{"compound": "perovskite-type rubidium niobate", "space_group": "Amm2", "method": "GW (G0W0@PBE)", "calculated bandgap [eV]": 3.5}
{"compound": "cobalt monoaluminide (CoAl)", "space_group": "P63/mmc", "system": "AFM stacking of FM (0001) layers", "method": "PBEsol", "volume per atom [Å³ per atom]": 12}
{"compound": "CoAgAl2", "space_group": "P4/mmm", "method": "r2SCAN", "formation energy [eV atom⁻¹]": -0.3}
{"compound": "NbSi7C8", "space_group": "P3m1", "method": "r2SCAN", "remark": "doubtful: it includes the strain energy of another functional's geometry", "formation energy [eV atom⁻¹]": -0.2}
{"compound": "Al2AsSb", "space_group": "R3m", "system": "under biaxial strain of -1.5% in the (0001) plane", "method": "PBE+D3", "remark": "without LO-TO splitting", "maximum zone-center phonon frequency (no LO-TO splitting) [cm⁻¹]": 362}
{"compound": "FeB-type titanium monoboride", "system": "under biaxial strain of -1.6% in the (001) plane", "method": "PBEsol", "longest Ti–neighbour distance in the first coordination sphere [angstrom]": 2.539, "lattice strain Δd/d_0 of the (001) planes [%]": 0.673}
{"compound": "PbSiGe2", "space_group": "P3m1", "system": "under biaxial strain of +1.5% in the (0001) plane", "method": "LDA", "remark": "doubtful", "mean Fermi velocity ⟨v_F⟩ [10⁵ m/s]": 3.550}
{"compound": "AuInSn2", "space_group": "P4mm", "system": "under biaxial strain of +1.5% in the (001) plane", "method": "PBEsol", "remark": "doubtful: the k-mesh, or the interpolation on it, may be too coarse", "electronic DOS in a window of about ±0.2 eV centered on the Fermi energy [states/eV per atom]": 0.428, "mean Fermi velocity ⟨v_F⟩ [10⁵ m/s]": 8.363}